Simulation summary

## LaPtGe2(001) (No. 63), 11.0 Å thick layer
HISS results
density of states within about 0.2 eV of the Fermi energy: 0.386 states/eV per atom

## D024 TiPd3 (No. 194), Ru substitutional on Ti (site 1 of 2), site fraction 1/12
r2SCAN results
lattice parameter a: 5.509 Å
unit-cell parameter c: 9.000 Å
average of the 12 shortest interatomic distances from the doping site: 2.773 Å
volume change per atom: 0.201 %

## Pd5SnGe (No. 123), neutral Sn vacancy, supercell size: 28 atoms
BEEF-vdW results
density of states within about 0.4 eV of the Fermi energy: 0.388 states/eV per atom

## Zr2GaSb3 (No. 115), neutral antisite Ga on the Zr sublattice, supercell size: 24 atoms
r2SCAN+rVV10 results
density of states within about 0.4 eV of the Fermi energy: 0.462 states/eV per atom

## Pt8In2P (No. 65), Ge substitutional on In, site fraction 1/6
vdW-DF2 results
density of states within about 0.4 eV of the Fermi energy: 0.417 states/eV per atom

## ScIrO4 (No. 14)
PBEsol results
density of states within about 0.4 eV of the Fermi energy: 0.575 states/eV per atom

## β-PbO2, Si substitutional on Pb, site fraction 1/8
optB88-vdW+U results
calculated ε(lowest unoccupied) − ε(highest occupied): 0.000 eV

## Nb5BSi3 (No. 193)
r2SCAN results
density of states within about 0.4 eV of the Fermi energy: 0.429 states/eV per atom

## Al3BN2P2 (P3m1), neutral P vacancy (3-fold site), 32-atom cell, from the pure elements
r2SCAN-L results
remark: doubtful: it includes the strain energy of another functional's geometry
defect formation enthalpy ΔHf: 4.2 eV

## Sr2Zn4AlGe3 (No. 115), neutral Sr vacancy, supercell size: 30 atoms
HSE06 results
density of states within about 0.4 eV of the Fermi energy: 0.210 states/eV per atom

## Fe2Pd7 (Fmmm)
optPBE-vdW results
magnetic moment per atom: 1.0 μ_B/atom

## BaPtGe3 (No. 107)
PBEsol results
density of states within about 0.2 eV of the Fermi energy: 0.348 states/eV per atom

## scheelite-type KTcO4 (I41/a)
LDA results
calculated direct band gap: 3.351 eV

## SrInAlTe4 (P4/nbm)
r2SCAN+rVV10 results
average volume per atom: 35 A^3/atom

## YPd3Au4(100) (No. 139), 4.1 Å thick layer
r2SCAN results
surface energy per unit area: 1.3 J m-2

## Y4SbBi3 (No. 13), As substitutional on Bi (site 3 of 3), site fraction 1/12
PBEsol results
substitution energy: -1.0 eV